formula  system  theory  remark  result
B3-type Al0.67Sc0.33N:Ti with cation-site occupancies of 12.5% Ti and 4.17% compensating vacancies  fully relaxed Al24Sc16Ti6N48 supercell, one special quasi-random structure  r2SCAN+rVV10  not checked against measurements  lattice constant a 4.574 Å
initially bare wurtzite ZnO(10-10), after adsorbing 8.9 H per nm²  1.34 nm² cell  r2SCAN+rVV10  -  Q_Bader (mean, before modification) of surface O that ends up bonded to 1 added H -1.24 e; mean atoms-in-molecules (AIM) Bader charge after the modification for surface O having 1 added H in its coordination shell -1.26 e; mean interatomic distance, prior to modification, along the O–Zn back bonds that stay intact, for surface O binding 1 added H 1.885 Å; average length of the unbroken O–Zn back bonds after surface modification, for surface O atoms with 1 added H attached 2.043 Å